Simulation summary

Crystal; System; Functional; Remark; Result
reaction Ni(acac)* → Ni* + acac* on Ni/Si-terminated NiSi(010) (axes b < a < c); acac: acetylacetonate; optB88-vdW//rev-vdW-DF2; "the same calculation in rev-vdW-DF2 missed its lab check; the surface itself rearranges; no saddle was found on the path"; energy of the proposed path's top above the adsorbed reactant 0.67 eV
decomposition of adsorbed Al(C2H5)3 to adsorbed Al(C2H5)2 and adsorbed C2H5 on Al/Co-terminated CoAl(110); -; optB88-vdW//rev-vdW-DF2; "the same calculation in rev-vdW-DF2 missed its lab check; no saddle, as the path falls straight to the products"; energy of the proposed path's top above the adsorbed reactant 0.05 eV
reaction Co(iPr-dad)* → Co* + iPr-dad* on Co/Si-terminated CoSi2(110); iPr-dad: 1,4-diisopropyl-1,4-diazabutadiene; RPBE//rev-vdW-DF2; no saddle was found on the path; energy of the proposed path's top above the adsorbed reactant 0.26 eV
reaction TiCpCl3* → TiCpCl2* + Cl* on Si-terminated C54-TiSi2(111) precovered with 8.8 Cl per nm²; slab area 1.36 × 10⁻¹⁴ cm² per cell; optB88-vdW//rev-vdW-DF2; "the same calculation in rev-vdW-DF2 missed its lab check on clean surfaces' barriers; the surface itself rearranges; the layer rearranges into a lower form than its reference; the layer has a lower arrangement that the search missed; counts from the reactant's rearranged layer; the top may be too high, as its layer is in a higher form than the reactant's; the search may have missed a lower arrangement of the layer; may include a further rebuilding of the surface; no saddle, and the path may rise further"; energy of the proposed path's top above the adsorbed reactant 2.09 eV
the reaction Ni(CO)4* → Ni(CO)3* + CO* on Ni-terminated δ-Ni2Si(100) (axes b < a < c); -; optB88-vdW//rev-vdW-DF2; "the same calculation in rev-vdW-DF2 missed its lab check; it probably has a faster way to split; no saddle, as the path falls straight to the products"; "energy of the proposed path's top above the adsorbed reactant 0.21 eV; energy of the proposed path's top relative to the gas-phase reactant -1.88 eV"
the reaction Al(CH3CH(CH2)CH3)(EtCp)* → Al(CH3CH(CH2)CH3)* + (EtCp)* on Al-terminated NiAl(100); -; rev-vdW-DF2; "this method missed its lab check; an adsorbate's ring lies on the surface, and has nearly left its metal; no saddle, as the path falls straight to the products"; energy of the proposed path's top above the adsorbed reactant 0.14 eV
the reaction Hf(NH2)F3* → Hf(HF)(NH)F2* on Hf/N-terminated HfN(100); -; rev-vdW-DF2; "this method missed its lab check; probably too high; no saddle, and the path may rise further"; energy of the proposed path's top above the adsorbed reactant 2.96 eV
dissociation step Mo(C6H6)2(NH3)(ad) → Mo(C6H6)2(ad) + NH3(ad) on β-Mo2N(001) with mixed Mo/N termination; -; rev-vdW-DF2; "this method missed its lab check; an adsorbate's ring lies on the surface, and has nearly left its metal; no saddle, as the path falls straight to the products; the top lies below the separated reactants or products"; energy of the proposed path's top above the adsorbed reactant 0.76 eV
the reaction Ru(cod)(CO)3* → Ru(cod)(CO)2* + CO* on Ru(0001) precovered with 1.3 cod per nm²; 1.59 nm² cell, cod: 1,5-cyclooctadiene; rev-vdW-DF2; "this method missed its lab check on clean surfaces' barriers; an adsorbed state may be short-lived; no saddle, as the path falls straight to the products; the top lies below the separated reactants or products"; energy of the proposed path's top above the adsorbed reactant -0.05 eV
the reaction cyclo[CH(SiI)CHCHCHCH]* → cyclo[CH(Si)CHCHCHCH]* + I* on Mo/Si-terminated tetragonal MoSi2(110); -; optB88-vdW//rev-vdW-DF2; "the same calculation in rev-vdW-DF2 missed its lab check; no saddle, as the path falls straight to the products"; energy of the proposed path's top above the adsorbed reactant 0.21 eV
SiH2SiH2* + SiH3* formation from SiH3SiH2SiH2* on the (210) plane of HfSi with a terminating Si layer (unit cell edges b < c < a); -; optB88-vdW//rev-vdW-DF2; "the same calculation in rev-vdW-DF2 missed its lab check; an adsorbate has partly split; no saddle was found on the path"; energy of the proposed path's top above the adsorbed reactant 0.47 eV
the reaction Al(CH3CH(CH2)CH3)(Cp)* → Al(Cp)* + CH3CH(CH2)CH3* on Al/Ru-terminated RuAl(110); -; optB88-vdW//rev-vdW-DF2; "the same calculation in rev-vdW-DF2 missed its lab check; an adsorbate's ring lies on the surface, and has nearly left its metal; the barrier may be far too high, as the top wasn't joined to the reactant; no saddle, as the path falls straight to the products"; energy of the proposed path's top above the adsorbed reactant 0.84 eV
MoCl5* → MoCl4* + Cl* on Mo(110) already carrying 10.7 × 10¹⁴ Si adatoms/cm²; slab area 1.12 × 10⁻¹⁴ cm² per cell; rev-vdW-DF2; "this method missed its lab check on clean surfaces' barriers; an adsorbed state may be short-lived; it may split as it lands; no saddle, as the path falls straight to the products"; energy of the proposed path's top above the adsorbed reactant 0.22 eV
elementary step MoO2I2* + * → MoO2I* + I* on Mo5Si3(110) with Si termination; -; r2SCAN+rVV10//rev-vdW-DF2; "the same calculation in rev-vdW-DF2 missed its lab check; close to its periodic image, so may depend on the cell's size; it probably has a faster way to split; no saddle, as the path falls straight to the products"; "energy of the proposed path's top above the adsorbed reactant 0.17 eV; energy of the proposed path's top relative to the gas-phase reactant -3.57 eV"
Ta(CH3)3(NH2)Cl2* dissociation into Ta(CH3)2(NH2)Cl2* + CH3* on the nitrogen-terminated (10-11) surface of ε-TaN; -; RPBE//rev-vdW-DF2; "a bond is so stretched that an adsorbate may be little more than its pieces; a pose with a barely broken bond is lower; no saddle was found on the path; further bonds break past the saddle"; energy of the proposed path's top above the adsorbed reactant 0.00 eV
reaction Al(N(CH3)2)2(Me-amd)* → Al(N(CH3)2)2* + Me-amd* on Al-terminated Ni2Al3(10-11); Me-amd: N,N'-dimethylacetamidinate; RPBE//rev-vdW-DF2; "the barrier may be far too high, as the path may not begin at the reactant's lowest pose; no saddle, as the path falls straight to the products"; "energy of the proposed path's top above the adsorbed reactant 0.03 eV; energy of the proposed path's top relative to the gas-phase reactant -0.74 eV"
the reaction SiH2I2* → SiH2I* + I* on Si-terminated tetragonal WSi2(112) precovered with 8.0 Cl per nm²; 1.24 nm² cell; rev-vdW-DF2; "this method missed its lab check on clean surfaces' barriers; the surface itself rearranges; the layer rearranges into a lower form than its reference; the layer has a lower arrangement that the search missed; counts from the reactant's rearranged layer; the top may be too high, as its layer is in a higher form than the reactant's; may include a further rebuilding of the surface; no saddle, and the path may rise further"; energy of the proposed path's top above the adsorbed reactant 2.51 eV
O3* → O2* + O* on Rh(211) with 7.5 × 10¹⁴ O atoms/cm² present beforehand; slab area 1.07 × 10⁻¹⁴ cm² per cell; RPBE//rev-vdW-DF2; "a stray imaginary mode, so a lower structure may lie near; an adsorbed state may be short-lived; it may split as it lands; the layer rearranges into a higher form than its reference, and a lower one may exist; no saddle, as the path falls straight to the products"; energy of the proposed path's top above the adsorbed reactant 0.06 eV
reaction CuI* → Cu* + I* on Al-terminated θ-CuAl2(001) precovered with 19.2 H per nm²; slab area 1.46 × 10⁻¹⁴ cm² per cell; RPBE//rev-vdW-DF2; "the layer rearranges into a higher form than its reference, and a lower one may exist; no saddle was found on the path"; "energy of the proposed path's top above the adsorbed reactant 0.70 eV; energy of the proposed path's top above the separately adsorbed products 0.50 eV; energy of the proposed path's top relative to the gas-phase reactant -1.72 eV; energy of the proposed path's top less that on the clean surface, both relative to the gas 0.41 eV"
bond scission in MoO2Cl2* yielding MoO2Cl* + Cl* on Si-terminated Mo3Si(110) after adsorption of an additional 8.9 Si atoms nm⁻²; slab area 1.35 × 10⁻¹⁴ cm² per cell; r2SCAN+rVV10//rev-vdW-DF2; "the same calculation in rev-vdW-DF2 missed its lab check on clean surfaces' barriers; an adsorbed state may be short-lived; no saddle, as the path falls straight to the products"; energy of the proposed path's top above the adsorbed reactant 0.13 eV
bond scission in Ir(CH2CHCH2)(CO)3* to give Ir(CO)3* and CH2CHCH2* on Ir(111) with a pre-existing NH adlayer of density 5.6 nm⁻²; slab area 1.61 × 10⁻¹⁴ cm² per cell; r2SCAN+rVV10//rev-vdW-DF2; "the same calculation in rev-vdW-DF2 missed its lab check on clean surfaces' barriers; a bond is so stretched that an adsorbate may be little more than its pieces; a ligand is bound by another atom than usual; the layer rearranges into a higher form than its reference, and a lower one may exist; an adsorbed state may be short-lived; the layer has a lower arrangement that the search missed; the barrier may be far too high, as the path may not begin at the reactant's lowest pose; the search may have missed a lower arrangement of the layer; the barrier may be far too high, as the top wasn't joined to the reactant; no saddle, as the path falls straight to the products"; energy of the proposed path's top above the adsorbed reactant 1.00 eV
dissociation of adsorbed SiH3Cl into SiH2Cl* and H* on Si-terminated NbSi2(10-12) bearing 7.8 CH3O per nm²; slab area 1.53 × 10⁻¹⁴ cm² per cell; RPBE//rev-vdW-DF2; "the surface itself rearranges; an adsorbed state may be short-lived; it may split as it lands; the layer rearranges into a higher form than its reference, and a lower one may exist; the barrier may be far too high, as the top wasn't joined to the reactant; no saddle, as the path falls straight to the products; the reactant is unbound in this method, so this means little"; energy of the proposed path's top above the adsorbed reactant 1.82 eV
the reaction AlH(CH3)2* → AlH(CH3)* + CH3* on Al/Rh-terminated RhAl(110) precovered with 15.8 Rh per nm²; 1.01 nm² cell; rev-vdW-DF2; "this method missed its lab check on clean surfaces' barriers; a bond is so stretched that an adsorbate may be little more than its pieces; a pose with a barely broken bond is lower; an adsorbed state may be short-lived; it may split as it lands; the barrier may be far too high, as the top wasn't joined to the reactant; no saddle, as the path falls straight to the products"; energy of the proposed path's top above the adsorbed reactant 0.27 eV
Al(CH3)2Cl(a) → Al(CH3)2(a) + Cl(a) on Al-terminated Al3Ta(110) predosed to a coverage of 17.9 Ta atoms/nm²; slab area 1.4 × 10⁻¹⁴ cm² per cell; rev-vdW-DF2; "this method missed its lab check on clean surfaces' barriers; a bond is so stretched that an adsorbate may be little more than its pieces; an adsorbed state may be short-lived; it may split as it lands; no saddle was found on the path"; energy of the proposed path's top above the adsorbed reactant 0.24 eV